First-principles data

With ωB97X-D3(BJ), we obtain for the transition state of the gas-phase oxidative addition Mo(CH2CHCHCH2)2 + H2O → MoH(CH2CHCHCH2)2(OH) (singlet path) an abs(ν_imag) of 1270 1/cm and a net charge of the first reactant fragment from Hirshfeld population analysis of 0.11 e.
With ωB97X-D3(BJ), we obtain for the transition state of the gas-phase reaction Ru(acac)2(CO) + cyclo[NHSiH2NHSiH2] → RuH(cyclo[NSiH2NHSiH2])(acac)2(CO) (singlet path; second reactant: a molecular model of a silazane ring of two Si; surface modeled: silicon nitride; acac: acetylacetonate) an abs(ν_imag) of 254 1/cm and a net charge of the first reactant fragment from Hirshfeld population analysis of 0.44 e.
With ωB97X-D3(BJ), we obtain for the transition state of the gas-phase protolysis Pt(CH2CHCH2)2 + CH3C(O)OH → Pt(CH2CHCH2)(CH3C(O)O) + CH3CHCH2 (singlet path) an abs(ν_imag) of 1281 1/cm and a net charge of the first reactant fragment from Hirshfeld population analysis of 0.08 e.
Calculations on the first-order saddle point along the gas-phase oxidative-addition pathway from Rh(CH2CHCH2)(CO)2 + H2S to RhH(CH2CHCH2)(SH)(CO)2 (along the singlet reaction coordinate) with ωB97X-D3(BJ) yield an abs(ν_imag) of 688 1/cm and a net charge of the first reactant fragment from Hirshfeld population analysis of 0.16 e.
With ωB97X-D3(BJ), we obtain for the activated complex of the gas-phase ligand exchange MoI4 + SiH3N(CH3)2 → Mo(N(CH3)2)I3 + SiH3I (triplet pathway) an abs(ν_imag) of 90 1/cm, a net charge of the first reactant fragment from Hirshfeld population analysis of 0.02 e and an α minus β electron population on the first reactant's atoms of 1.93.
Calculations on the transition state of the gas-phase protolysis Al(CH3)Cl2 + HCl → AlCl3 + CH4 (singlet path) with ωB97X-D3(BJ) yield an abs(ν_imag) of 843 1/cm and a net charge of the first reactant fragment from Hirshfeld population analysis of -0.09 e.
With ωB97X-D3(BJ), we obtain for the transition state of the gas-phase oxidative addition Pt(CH3)2 + H2S → PtH(CH3)2(SH) (singlet path) an abs(ν_imag) of 518 1/cm and a net charge of the first reactant fragment from Hirshfeld population analysis of 0.10 e.
With ωB97X-D3(BJ), we obtain for the transition state of the gas-phase abstraction Ru(cymene)(tmm) + F → Ru(cyclo[C(C(CH3)2)CHCHC(CH3)CHCH])(tmm) + HF (doublet path; cymene: p-cymene, tmm: trimethylenemethane) an abs(ν_imag) of 1340 1/cm, an internuclear distance R(Ru–F) of the additional bond between the two reactant fragments of 2.69 Å, a Mayer bond order of the extra ruthenium–fluorine bond connecting the two reactant fragments of 0.19, a net charge of the first reactant fragment from Hirshfeld population analysis of 0.33 e and an α minus β electron population on the first reactant's atoms of 0.91.
With ωB97X-D3(BJ), we obtain for the TS for the homogeneous vapor-phase exchange of ligands that converts Sn(C2H5)Cl3 and Zn(C2H5)2 into Sn(C2H5)2Cl2 and Zn(C2H5)Cl (along the singlet reaction coordinate) an abs(ν_imag) of 111 1/cm, an internuclear distance R(Cl–Zn) of the additional bond between the two reactant fragments of 2.77 Å, a Mayer bond order of the extra chlorine–zinc bond connecting the two reactant fragments of 0.16 and a net charge of the first reactant fragment from Hirshfeld population analysis of -0.01 e.
With ωB97X-D3(BJ), we obtain for the transition state of the gas-phase silylation Ti(CH3)2Cp2 + SiH4 → Ti(SiH3)(CH3)Cp2 + CH4 (along the singlet reaction coordinate) an abs(ν_imag) of 715 1/cm, an internuclear distance R(Ti–H) of the additional bond between the two reactant fragments of 1.74 Å, a Mayer bond order of the extra titanium–hydrogen bond connecting the two reactant fragments of 0.32, an internuclear distance R(C–Si) of the additional bond between the two reactant fragments of 2.53 Å, a Mayer bond order of the extra carbon–silicon bond connecting the two reactant fragments of 0.19 and a net charge of the first reactant fragment from Hirshfeld population analysis of 0.07 e.
Calculations on the transition state of the gas-phase protolysis Hf(CH3O)4 + PH3 → Hf(CH3O)3(PH2) + CH3OH (singlet path) with ωB97X-D3(BJ) yield an abs(ν_imag) of 1050 1/cm and a net charge of the first reactant fragment from Hirshfeld population analysis of 0.06 e.
With ωB97X-D3(BJ), we obtain for the transition state of the gas-phase reaction MoH2Cp2 + Si(NH2)(OSiH3)3 → MoH(NHSi(OSiH3)3)Cp2 + H2 (singlet path; second reactant: a molecular model of an amino group on oxide; surface modeled: silicon oxynitride) an abs(ν_imag) of 1134 1/cm, an internuclear distance R(Mo–H) of the additional bond between the two reactant fragments of 1.91 Å, a Mayer bond order of the extra molybdenum–hydrogen bond connecting the two reactant fragments of 0.28 and a net charge of the first reactant fragment from Hirshfeld population analysis of 0.20 e.
Calculations on the TS for the homogeneous vapor-phase exchange of ligands that converts TiI4 and Ga(CH3)3 into Ti(CH3)I3 and Ga(CH3)2I (step 1 of 2 on the singlet surface) with ωB97X-D3(BJ) yield an abs(ν_imag) of 72 1/cm and a net charge of the first reactant fragment from Hirshfeld population analysis of 0.15 e.
Calculations on the transition state of the gas-phase reaction Si(CH3)2(N(CH3)2)2 + Si(NH2)(OSiH3)3 → Si(CH3)2(NH2)(N(CH3)2) + Si(OSiH3)3(N(CH3)2) (singlet path; second reactant: a molecular model of an amino group on oxide; surface modeled: silicon oxynitride) with ωB97X-D3(BJ) yield an abs(ν_imag) of 71 1/cm and a net charge of the first reactant fragment from Hirshfeld population analysis of 0.16 e.
Calculations on the TS for the homogeneous vapor-phase exchange of ligands that converts HfHI3 and SiH4 into HfH2I2 and SiH3I (along the singlet reaction coordinate) with ωB97X-D3(BJ) yield an abs(ν_imag) of 194 1/cm, an internuclear distance R(Hf–Si) of the additional bond between the two reactant fragments of 2.77 Å, a Mayer bond order of the extra hafnium–silicon bond connecting the two reactant fragments of 0.39, an internuclear distance R(Hf–H) of the additional bond between the two reactant fragments of 2.18 Å, a Mayer bond order of the extra hafnium–hydrogen bond connecting the two reactant fragments of 0.20 and a net charge of the first reactant fragment from Hirshfeld population analysis of -0.03 e.
With ωB97X-D3(BJ), we obtain for the RhH(PF3)4 + Cl → Rh(PF3)4 + HCl abstraction transition state in the gas phase (on the doublet surface) an abs(ν_imag) of 688 1/cm, an internuclear distance R(Rh–Cl) of the additional bond between the two reactant fragments of 2.86 Å, a Mayer bond order of the extra rhodium–chlorine bond connecting the two reactant fragments of 0.41, a net charge of the first reactant fragment from Hirshfeld population analysis of 0.26 e and an α minus β electron population on the first reactant's atoms of 0.67.